Simulation summary

r²SCAN gives Pd8TeSe2 (space group C2/m) a 4p-projected electron count per Se site in the occupied bands of 4.2 and a centre of gravity of the occupied Se 4p states with respect to the Fermi energy of -5.45 eV.
r²SCAN gives Y3PtGe3 (space group C2/m) a 4d-projected electron count per Y site in the occupied bands of 2.1, a centre of gravity of the occupied Y 4d states with respect to the Fermi energy of -2.31 eV, a 5d-projected electron count per Pt site in the occupied bands of 8.9, a centre of gravity of the occupied Pt 5d states with respect to the Fermi energy of -3.82 eV, a 4s-projected electron count per Ge site in the occupied bands of 1.4 and a centre of gravity of the occupied Ge 4s states with respect to the Fermi energy of -8.92 eV.
r2SCAN+U predicts that LuMnO3 (space group P63cm) has a 2p-projected electron count per O site in the occupied bands of 5.0 and a VBM-referenced center of mass of the occupied O 2p partial DOS of -2.93 eV.
r2SCAN+rVV10 predicts that CsSb2 (space group C2/m) has a 5p-projected electron count per Cs site in the occupied bands of 6.0, a VBM-referenced center of mass of the occupied Cs 5p partial DOS of -9.61 eV, a 5s-projected electron count per Sb site in the occupied bands of 1.7, a VBM-referenced center of mass of the occupied Sb 5s partial DOS of -9.07 eV, a 5p-projected electron count per Sb site in the occupied bands of 3.5 and a VBM-referenced center of mass of the occupied Sb 5p partial DOS of -2.44 eV.
r2SCAN+rVV10 gives C8H6N2O2 (space group P-1) a 2p-projected electron count per N site in the occupied bands of 3.8 and a VBM-referenced center of mass of the occupied N 2p partial DOS of -4.50 eV.
r2SCAN+rVV10 gives GdHCl2 (space group P6_3/mmc) a 5d-projected electron count per Gd site in the occupied bands of 1.8, a 4f-projected electron count per Gd site in the occupied bands of 7.1, a VBM-referenced center of mass of the occupied Gd 4f partial DOS of -3.29 eV, a 1s-projected electron count per H site in the occupied bands of 1.1, a VBM-referenced center of mass of the occupied H 1s partial DOS of -1.72 eV and a 3p-projected electron count per Cl site in the occupied bands of 5.4.
r2SCAN+rVV10 gives HgBiSb (space group C2/m) a 5s-projected electron count per Sb site in the occupied bands of 1.8, a centre of gravity of the occupied Sb 5s states with respect to the Fermi energy of -9.10 eV, a 5p-projected electron count per Sb site in the occupied bands of 3.5 and a centre of gravity of the occupied Sb 5p states with respect to the Fermi energy of -2.71 eV.
r2SCAN+rVV10 gives letovicite (N3H13S2O8) a 2p-projected electron count per N site in the occupied bands of 4.2, a VBM-referenced center of mass of the occupied N 2p partial DOS of -6.66 eV, a 1s-projected electron count per H site in the occupied bands of 0.5, a VBM-referenced center of mass of the occupied H 1s partial DOS of -6.89 eV, a 3p-projected electron count per S site in the occupied bands of 1.2 and a VBM-referenced center of mass of the occupied S 3p partial DOS of -5.67 eV.
r²SCAN predicts that Sr2Pt3AuGa4 (space group P-4m2) has a 5d-projected electron count per Pt site in the occupied bands of 9.1, a centre of gravity of the occupied Pt 5d states with respect to the Fermi energy of -3.42 eV, a 5d-projected electron count per Au site in the occupied bands of 9.6, a centre of gravity of the occupied Au 5d states with respect to the Fermi energy of -5.20 eV, a 4s-projected electron count per Ga site in the occupied bands of 1.4 and a centre of gravity of the occupied Ga 4s states with respect to the Fermi energy of -6.61 eV.
r2SCAN+rVV10 predicts that C8H6Br2N2S (space group Pca2_1) has a 3p-projected electron count per S site in the occupied bands of 3.5, a VBM-referenced center of mass of the occupied S 3p partial DOS of -3.63 eV, a 4p-projected electron count per Br site in the occupied bands of 5.1 and a VBM-referenced center of mass of the occupied Br 4p partial DOS of -2.00 eV.
r2SCAN+U gives Cs2CoF6 (space group Fm-3m) a 5p-projected electron count per Cs site in the occupied bands of 6.0, a VBM-referenced center of mass of the occupied Cs 5p partial DOS of -4.45 eV, a 3d-projected electron count per Co site in the occupied bands of 6.7, a VBM-referenced center of mass of the occupied Co 3d partial DOS of -3.36 eV, a 2p-projected electron count per F site in the occupied bands of 5.6 and a VBM-referenced center of mass of the occupied F 2p partial DOS of -1.91 eV.
r2SCAN+rVV10 gives NbOF3 (space group P42/mnm) a 4d-projected electron count per Nb site in the occupied bands of 2.3, a VBM-referenced center of mass of the occupied Nb 4d partial DOS of -3.74 eV, a 2p-projected electron count per O site in the occupied bands of 4.8, a VBM-referenced center of mass of the occupied O 2p partial DOS of -1.26 eV, a 2p-projected electron count per F site in the occupied bands of 5.4 and a VBM-referenced center of mass of the occupied F 2p partial DOS of -2.94 eV.
r2SCAN+rVV10 gives LiBiP2Se6 (space group R-3) a 6s-projected electron count per Bi site in the occupied bands of 2.0, a VBM-referenced center of mass of the occupied Bi 6s partial DOS of -10.22 eV, a 6p-projected electron count per Bi site in the occupied bands of 2.3, a 3p-projected electron count per P site in the occupied bands of 3.0, a 4p-projected electron count per Se site in the occupied bands of 4.5 and a VBM-referenced center of mass of the occupied Se 4p partial DOS of -2.39 eV.
r2SCAN+rVV10 predicts that In4Se (space group I4/m) has a 5s-projected electron count per In site in the occupied bands of 1.4, a centre of gravity of the occupied In 5s states with respect to the Fermi energy of -4.49 eV, a 5p-projected electron count per In site in the occupied bands of 1.5, a 4p-projected electron count per Se site in the occupied bands of 4.4 and a centre of gravity of the occupied Se 4p states with respect to the Fermi energy of -3.43 eV.
r2SCAN+rVV10 predicts that KLiSb2Se4 (space group Cmcm) has a 3p-projected electron count per K site in the occupied bands of 6.0, a VBM-referenced center of mass of the occupied K 3p partial DOS of -13.92 eV, a 5s-projected electron count per Sb site in the occupied bands of 1.9, a VBM-referenced center of mass of the occupied Sb 5s partial DOS of -8.59 eV, a 5p-projected electron count per Sb site in the occupied bands of 2.4 and a 4p-projected electron count per Se site in the occupied bands of 4.7.
r2SCAN+U+rVV10 predicts that Ni(NH3)2C2O4 (space group C2/c) has a 3d-projected electron count per Ni site in the occupied bands of 8.2, a VBM-referenced center of mass of the occupied Ni 3d partial DOS of -2.31 eV, a 2p-projected electron count per C site in the occupied bands of 1.9, a VBM-referenced center of mass of the occupied C 2p partial DOS of -7.01 eV, a 2p-projected electron count per O site in the occupied bands of 4.7 and a VBM-referenced center of mass of the occupied O 2p partial DOS of -4.03 eV.
r²SCAN predicts that LaCu2AlGe (space group P4/nmm) has a 3p-projected electron count per Al site in the occupied bands of 2.4, a centre of gravity of the occupied Al 3p states with respect to the Fermi energy of -2.77 eV, a 4s-projected electron count per Ge site in the occupied bands of 1.4, a centre of gravity of the occupied Ge 4s states with respect to the Fermi energy of -8.69 eV, a 4p-projected electron count per Ge site in the occupied bands of 3.3 and a centre of gravity of the occupied Ge 4p states with respect to the Fermi energy of -2.75 eV.
r2SCAN+rVV10 gives RbCaZnI5 (space group C2/c) a 4p-projected electron count per Rb site in the occupied bands of 6.0, a VBM-referenced center of mass of the occupied Rb 4p partial DOS of -9.79 eV, a 3d-projected electron count per Zn site in the occupied bands of 10, a VBM-referenced center of mass of the occupied Zn 3d partial DOS of -6.00 eV, a 5p-projected electron count per I site in the occupied bands of 5.7 and a VBM-referenced center of mass of the occupied I 5p partial DOS of -1.17 eV.
r²SCAN predicts that Ag2GaAl3 (space group P2_1/m) has a 4d-projected electron count per Ag site in the occupied bands of 9.7, a centre of gravity of the occupied Ag 4d states with respect to the Fermi energy of -5.93 eV, a 4s-projected electron count per Ga site in the occupied bands of 1.2, a centre of gravity of the occupied Ga 4s states with respect to the Fermi energy of -6.39 eV, a 4p-projected electron count per Ga site in the occupied bands of 2.2 and a centre of gravity of the occupied Ga 4p states with respect to the Fermi energy of -3.92 eV.
r2SCAN+rVV10 predicts that CsRbCuAs (space group Ama2) has a 5p-projected electron count per Cs site in the occupied bands of 5.9, a VBM-referenced center of mass of the occupied Cs 5p partial DOS of -9.77 eV, a 4p-projected electron count per Rb site in the occupied bands of 6.0, a VBM-referenced center of mass of the occupied Rb 4p partial DOS of -12.62 eV, a 3d-projected electron count per Cu site in the occupied bands of 9.8 and a VBM-referenced center of mass of the occupied Cu 3d partial DOS of -2.03 eV.
r2SCAN+rVV10 predicts that CsCd4As3 (space group P4/mmm) has a 5p-projected electron count per Cs site in the occupied bands of 6.0, a VBM-referenced center of mass of the occupied Cs 5p partial DOS of -9.19 eV, a 4d-projected electron count per Cd site in the occupied bands of 10, a VBM-referenced center of mass of the occupied Cd 4d partial DOS of -9.01 eV, a 4s-projected electron count per As site in the occupied bands of 1.9 and a VBM-referenced center of mass of the occupied As 4s partial DOS of -10.58 eV.
r2SCAN+U+rVV10 gives CuBr2 (space group C2/m) a 3d-projected electron count per Cu site in the occupied bands of 9.5, a VBM-referenced center of mass of the occupied Cu 3d partial DOS of -3.44 eV, a 4p-projected electron count per Br site in the occupied bands of 5.4 and a VBM-referenced center of mass of the occupied Br 4p partial DOS of -2.22 eV.
r2SCAN+rVV10 gives Cs2OsO3 (space group P6_3/mmc) a 5p-projected electron count per Cs site in the occupied bands of 5.9, a VBM-referenced center of mass of the occupied Cs 5p partial DOS of -8.79 eV, a 5d-projected electron count per Os site in the occupied bands of 5.7, a VBM-referenced center of mass of the occupied Os 5d partial DOS of -3.77 eV, a 2p-projected electron count per O site in the occupied bands of 4.9 and a VBM-referenced center of mass of the occupied O 2p partial DOS of -4.30 eV.
r2SCAN+U predicts that CuV2(P2O7)2 (space group P21/c) has a 3d-projected electron count per Cu site in the occupied bands of 9.2, a VBM-referenced center of mass of the occupied Cu 3d partial DOS of -3.16 eV, a 3d-projected electron count per V site in the occupied bands of 3.0, a VBM-referenced center of mass of the occupied V 3d partial DOS of -2.46 eV, a 3p-projected electron count per P site in the occupied bands of 1.1 and a VBM-referenced center of mass of the occupied P 3p partial DOS of -7.10 eV.